CsTmZnTe3 [Cmcm, No. 63] by r2SCAN and r2SCAN+rVV10 => high-frequency dielectric constant 6.08, ε_ion 5.18, optical index n 2.47, birefringence 0.410, reflectance R (hν < Eg) 0.179, electronic polarizability αe 31.4 Å³ per formula unit
SrHfTeO6 [P-31c, No. 163] by DFT (r2SCAN) => high-frequency dielectric constant 3.34, ε_ion 7.02, optical index n 1.83, birefringence 0.211, reflectance R (hν < Eg) 0.086, electronic polarizability αe 13.9 Å³ per formula unit
CuInMo2O8 [C2/c, No. 15] by hybrid DFT (HSE06) => high-frequency dielectric constant 7.17, optical index n 2.68, birefringence 0.470, reflectance R (hν < Eg) 0.208, electronic polarizability αe 22.0 Å³ per formula unit
InSiSe3 [C2/m, No. 12] by r2SCAN and r2SCAN+rVV10 => high-frequency dielectric constant 7.73, ε_ion 6.76, optical index n 2.78, birefringence 0.293, reflectance R (hν < Eg) 0.222, electronic polarizability αe 20.9 Å³ per formula unit
thallium bismuth telluride [R-3m, No. 166] by r2SCAN and r2SCAN+rVV10 => high-frequency dielectric constant 23.3, ε_ion 72.0, optical index n 4.82, birefringence 0.275, reflectance R (hν < Eg) 0.431, electronic polarizability αe 29.2 Å³ per formula unit
BaInMoF6 [P-3] by hybrid DFT (HSE06) => high-frequency dielectric constant 2.87, optical index n 1.69, birefringence 0.053, reflectance R (hν < Eg) 0.066, electronic polarizability αe 14.6 Å³ per formula unit
chalcopyrite silver aluminium sulfide [I-42d, No. 122] by DFT (r2SCAN) => high-frequency dielectric constant 5.26, ε_ion 2.35, optical index n 2.29, birefringence 0.076, reflectance R (hν < Eg) 0.154, electronic polarizability αe 11.9 Å³ per formula unit; vs experimental value: refractive index = 2.3 (chalcopyrite)
La3SbO7 [Cmcm, No. 63] by DFT (r2SCAN) => high-frequency dielectric constant 4.18, ε_ion 26.0, optical index n 2.04, birefringence 0.036, reflectance R (hν < Eg) 0.118, electronic polarizability αe 20.3 Å³ per formula unit
Zn2NBr [Pna2_1, No. 33] by DFT (r2SCAN) => high-frequency dielectric constant 4.84, ε_ion 15.9, optical index n 2.20, birefringence 0.059, reflectance R (hν < Eg) 0.141, electronic polarizability αe 9.68 Å³ per formula unit
CoAsO4 [I4_1md, No. 109] by r2SCAN+U => high-frequency dielectric constant 5.85, ε_ion 7.84, optical index n 2.42, birefringence 0.212, reflectance R (hν < Eg) 0.172, electronic polarizability αe 7.91 Å³ per formula unit
lithium calcium germanate [I-42m, No. 121] by DFT (r2SCAN) => high-frequency dielectric constant 3.12, ε_ion 6.38, optical index n 1.77, birefringence 0.012, reflectance R (hν < Eg) 0.077, electronic polarizability αe 8.55 Å³ per formula unit
Ti3V2W(PO4)6 [R3, No. 146] by hybrid DFT (HSE06) => high-frequency dielectric constant 3.68, optical index n 1.92, birefringence 0.230, reflectance R (hν < Eg) 0.099, electronic polarizability αe 50.6 Å³ per formula unit
Si2Se3S [Cm] by r2SCAN and r2SCAN+rVV10 => high-frequency dielectric constant 4.55, ε_ion 1.21, optical index n 2.13, birefringence 0.438, reflectance R (hν < Eg) 0.131, electronic polarizability αe 21.1 Å³ per formula unit
AgCuSc2O4 [P-6m2, No. 187] by hybrid DFT (HSE06) => high-frequency dielectric constant 4.73, optical index n 2.18, birefringence 0.126, reflectance R (hν < Eg) 0.137, electronic polarizability αe 14.0 Å³ per formula unit
Rb2LiGaF6 [R-3m, No. 166] by DFT (r2SCAN) => high-frequency dielectric constant 2.14, ε_ion 4.96, optical index n 1.46, birefringence 0.001, reflectance R (hν < Eg) 0.035, electronic polarizability αe 9.20 Å³ per formula unit
Sr4OCl6 [P63mc] by hybrid DFT (HSE06) => high-frequency dielectric constant 2.91, optical index n 1.70, birefringence 0.007, reflectance R (hν < Eg) 0.068, electronic polarizability αe 25.6 Å³ per formula unit
KNOF2 [Pnma, No. 62] by DFT (r2SCAN) => high-frequency dielectric constant 2.26, ε_ion 3.48, optical index n 1.50, birefringence 0.097, reflectance R (hν < Eg) 0.040, electronic polarizability αe 5.54 Å³ per formula unit
strontium metaniobate [P2_1/c, No. 14] by DFT (r2SCAN) => high-frequency dielectric constant 4.72, ε_ion 27.3, optical index n 2.17, birefringence 0.178, reflectance R (hν < Eg) 0.136, electronic polarizability αe 15.8 Å³ per formula unit
BaAuSF [Cmme, No. 67] by hybrid DFT (HSE06) => high-frequency dielectric constant 4.80, optical index n 2.19, birefringence 0.400, reflectance R (hν < Eg) 0.139, electronic polarizability αe 11.9 Å³ per formula unit
YAg3Sc2S6 [C2/m, No. 12] by DFT (r2SCAN) (remark: has imaginary modes) => high-frequency dielectric constant 6.90, optical index n 2.63, birefringence 0.171, reflectance R (hν < Eg) 0.201, electronic polarizability αe 41.0 Å³ per formula unit, highest longitudinal-optic (LO) polar mode frequency 382 cm⁻¹
europium(III) chloride [P2_1/m, No. 11] by PBEsol+U => high-frequency dielectric constant 4.12, ε_ion 5.00, optical index n 2.03, birefringence 0.100, reflectance R (hν < Eg) 0.116, electronic polarizability αe 11.6 Å³ per formula unit
In(TeO3)Cl [P2_1/c, No. 14] by hybrid DFT (HSE06) => high-frequency dielectric constant 3.94, optical index n 1.99, birefringence 0.207, reflectance R (hν < Eg) 0.109, electronic polarizability αe 11.6 Å³ per formula unit
KCu3Te2 [C2/m, No. 12] by hybrid DFT (HSE06) => high-frequency dielectric constant 7.05, optical index n 2.66, birefringence 0.436, reflectance R (hν < Eg) 0.205, electronic polarizability αe 22.6 Å³ per formula unit
Co2ScSnO6 [R3, No. 146] by hybrid DFT (HSE06) => high-frequency dielectric constant 4.73, optical index n 2.17, birefringence 0.063, reflectance R (hν < Eg) 0.137, electronic polarizability αe 14.2 Å³ per formula unit
CsMo3Br3Cl4 [P-31c] by hybrid DFT (HSE06) => high-frequency dielectric constant 3.76, optical index n 1.94, birefringence 0.008, reflectance R (hν < Eg) 0.102, electronic polarizability αe 36.5 Å³ per formula unit
orthorhombic GeS2 [Fdd2] by hybrid DFT (HSE06) => high-frequency dielectric constant 4.63, optical index n 2.15, birefringence 0.184, reflectance R (hν < Eg) 0.134, electronic polarizability αe 9.94 Å³ per formula unit; vs experimental value: refractive index = 2.3 (orthorhombic, single crystal, greatest principal value, yellow light)
Pb4Zr3TiO12 [P1] by DFT (r2SCAN) => high-frequency dielectric constant 5.78, ε_ion 83.1, optical index n 2.40, birefringence 0.079, reflectance R (hν < Eg) 0.170, electronic polarizability αe 41.3 Å³ per formula unit
K2Al2Si3O10 [Fdd2, No. 43] by hybrid DFT (HSE06) => high-frequency dielectric constant 2.25, optical index n 1.50, birefringence 0.015, reflectance R (hν < Eg) 0.040, electronic polarizability αe 17.5 Å³ per formula unit
InAlSeS2 [Cmc2_1, No. 36] by r2SCAN and r2SCAN+rVV10 => high-frequency dielectric constant 5.88, ε_ion 4.48, optical index n 2.42, birefringence 0.214, reflectance R (hν < Eg) 0.173, electronic polarizability αe 17.3 Å³ per formula unit
Ba2BiTaO6 [C2/m, No. 12] by DFT (r2SCAN) => high-frequency dielectric constant 5.14, ε_ion 102, optical index n 2.27, birefringence 0.017, reflectance R (hν < Eg) 0.150, electronic polarizability αe 21.8 Å³ per formula unit
Ba3SbBO3 [P6_3/mmc, No. 194] by r2SCAN and r2SCAN+rVV10 => high-frequency dielectric constant 5.00, ε_ion 7.60, optical index n 2.24, birefringence 0.020, reflectance R (hν < Eg) 0.146, electronic polarizability αe 26.6 Å³ per formula unit
Sr2Pb2DyCu3O8 [P4/mmm] by r2SCAN and PBEsol+U (remark: has imaginary modes) => high-frequency dielectric constant 7.27, optical index n 2.70, birefringence 0.270, reflectance R (hν < Eg) 0.211, electronic polarizability αe 36.8 Å³ per formula unit, highest longitudinal-optic (LO) polar mode frequency 670 cm⁻¹